Calculated properties

Crystal & Symmetry & Theory & Result \\
\hline
Pu2O5 & C2/c, #15 & r2SCAN meta-GGA & magnetic moment per atom 0.86 μB/atom \\
ordered Hf0.6Zr0.4 & Cmcm, #63 & r2SCAN meta-GGA & worst-axis ρ0λ 21.1 ×10⁻¹⁶ Ω m² \\
Sc6PuO12 & R-3, #148 & r2SCAN shifted to the HSE06 gap & refractive index extrapolated to infinite wavelength 2.10; ε∞ 4.41; 589 nm refractive index 2.16; long-wavelength refractive-index anisotropy 0.064; double refraction for 589 nm light 0.070; Abbe number 25 \\
LaAg10Zn2 & Fmmm & r2SCAN meta-GGA & CIELAB lightness L* 89; CIELAB red-green coordinate a* 0.00; CIELAB yellow-blue coordinate b* 5; colour coordinate C* (CIELAB) 5 \\